Crystal	System	Theory	Remark	Result
a single Pt adatom on Al(110)	-	RPBE	the same calculation in r2SCAN+rVV10 missed its lab check on barriers; the adatom is metastable, as it's lower once it enters or rearranges the surface	hopping diffusion barrier along the second easiest direction 1.504 eV; surface exchange barrier 0.532 eV
amorphous gallium-zinc oxide (1:1 Ga:Zn)	O atom (bonded to 2 Ga and 2 Zn; 2.99 Å from the defect) at interstitial H (charge +1; as a hydroxyl; nearest metals Zn at 2.2 Å, Zn at 2.5 Å, Ga at 2.7 Å, Zn at 2.7 Å and Ga at 2.8 Å)	LAK on r2SCAN geometries	such values missed their lab check; a learned potential made the glass; includes a lasting rearrangement of the glass; the sign means little, as η is near 1	¹⁷O NMR quadrupolar coupling parameter C_Q -2.77 MHz
hydroxylated hexagonal La2O3(0001), with 10.0 OH per nm²	band of the bend of OH bonded to three La (the highest in wavenumber of 3 such; one mode per cell) at the reacting site before the step O-HfCl3* + H2O → O-HfCl2(OH)* + HCl (earlier: HfCl4 binds at O-H and loses Cl as HCl), 1.2 nm² cell	GGA-PBEsol	such values missed their lab check in r2SCAN+rVV10; one of several forms of this termination	harmonic frequency 718 cm⁻¹
reaction Si3H8* + F* → SiH3SiH2SiH2* + HF* on Si-terminated IrSi(011) (axes b < a < c) precovered with 5.1 F per nm²	1.57 nm² cell	RPBE//rev-vdW-DF2	not checked against measurements; an adsorbed state may be short-lived; it may split as it lands; the surface itself rearranges; the layer rearranges into a higher form than its reference, and a lower one may exist	ΔE of reaction with adsorbates at infinite separation -1.10 eV
the aqueous cleavage of the Ge-O bond of Ge(OH)3-OGe(OH)3 (a cluster model of GeO2) by F⁻	4 further explicit waters, etchant at 1 mol/L, associative path	ωB97M-V/C-PCM//B3LYP-D4	this method missed its lab check	ΔG‡ at 25 °C (maximum rise in G from the reactants or any prior minimum) 71.6 kJ/mol; log₁₀(k_TST/s⁻¹) per bond (25 °C, [etchant] = 1 M) 0.2
interstitial fluorine at the coincidence interface of B20-structure CoSi(001) and Ti(0001)	one solute atom per 1.15 nm², matched at 6:15 surface cells, rotated by 0°, Ti strained by 3.4% and -0.5%	RPBE	the same calculation in r2SCAN missed its lab check; an idealized interface, with no sites tried inside the Ti; the partner has distorted; a lower, rearranged form isn't counted; the interface was relaxed in a higher electronic state; the conductor would break within itself first	Rice-Wang change in work of separation per solute atom, solute on the CoSi fracture surface (negative if embrittling) -0.53 eV
NO adlayer/Al-terminated D0₂₃-ZrAl₃(110)	1.47 nm² cell	rev-vdW-DF2	the surface itself rearranges	work function Φ at 8.2 nm⁻² 5.58 eV
MgO	sulfur substitutional on oxygen, charge +3, spin 1/2, about C1 symmetry, nucleus: S with 1 O at 1.69 Å and 6 Mg at 2.20 to 2.74 Å, part of the defect and with the most spin	PBEsol on HSE06 geometries	this charge is never the stable one	net unpaired spin inside the atomic Voronoi polyhedron 0.319 electrons
β-Ga₂O₃	zinc substitutional on gallium neighboring a vacancy on the oxygen sublattice, charge 0, spin 1/2, on the O site with 3 Ga at a mean 1.91 Å and the Ga site with 6 O at a mean 2.00 Å, about C1 symmetry, nucleus: O with 3 Ga at 1.85 to 1.91 Å, 3.47 Å from the atom with the most spin	r2SCAN on HSE06 geometries	this charge is never the stable one; in a test radical the isotropic part was over 25% off the all-electron value	isotropic ¹⁷O HFCC -17.0 MHz; ¹⁷O anisotropic hfi parameter (A∥ − a)/2 -2.11 MHz
wurtzite AlN with Li on 2.08% of the cation sites and Hf on 4.17% of the cation sites	stress-free, one quasi-random Al45Hf2LiN48 cell, lowest unconstrained path found for polarization reversal in 48 formula units	r²SCAN	not checked against measurements	activation barrier for ferroelectric switching 76.8 meV per formula unit
amorphous In-Ga-Zn-O (In:Ga:Zn = 1:4:1)	O atom (bonded to 1 Ga and 2 Zn at 1.78 to 2.02 Å), defect-free, quenched sample 5	HSE06 on r2SCAN geometries	such values missed their lab check; a learned potential made the glass	¹⁷O NMR quadrupolar coupling parameter C_Q 5.36 MHz
sinoite (Si₂N₂O)	antisite oxygen on the nitrogen sublattice, net spin 0 μB at charge -1 and 1 μB at charge -2, in a metastable form at charge -1	HSE	one charge is never the lowest (negative U); from an extrapolated curve; such values missed their lab check	lattice relaxation energy in charge state -2, starting from the relaxed structure of charge state -1 2.07 eV; Huang–Rhys factor on the q = -2 potential energy surface, starting from the q = -1 structure 59
gas-phase protolysis Pt(CH3)(cod)I + HI → Pt(cod)I2 + CH4	cod: 1,5-cyclooctadiene	ωB97X-D3(BJ)	-	new Pt–I bond length in the first product 2.57 Å; Pt–I Mayer bond order in the first product (new bond) 0.82; Hirshfeld charge q(Pt) in the first product 0.32 e; length of the newly formed H–C bond in the second product 1.10 Å; second-product Mayer bond order for the newly created H–C bond 1.00
Fe on In's site near the interface of amorphous HfO2 on amorphous In2O3	3.0 Å into the amorphous In2O3 from interface 1	r²SCAN	one site in one model; one charge is only metastable; the glass itself may hold the carrier	(+1/0) charge transition level above the VBM of amorphous In₂O₃ 1.21 eV
amorphous gallium-zinc oxide (5:1 Ga:Zn)	O atom (bonded to 2 Ga and 1 Zn; 3.78 Å from the defect) at an O vacancy (charge 0; the missing O was bonded to 2 Ga and 1 Zn; nearest metals Ga at 1.3 Å, Zn at 1.8 Å, Ga at 2.4 Å, Ga at 2.9 Å and Zn at 3.5 Å)	r²SCAN	not checked against measurements; a learned potential made the glass; with the core hole its sign may differ	initial-state O 1s core-level binding energy shift relative to the O average in the defect-free film -0.51 eV; ΔEB(O 1s, initial state) with respect to the same site in the defect-free cell 0.00 eV
gas-phase dissociative electron attachment e⁻ + CrO2(OH)(OiPr) → CrO2(OiPr)⁻ + OH	-	r2SCAN-D4//ωB97X-D3(BJ)	not checked against measurements; the double hybrid and the other functionals disagree	thermochemical threshold at 0 K 1.64 eV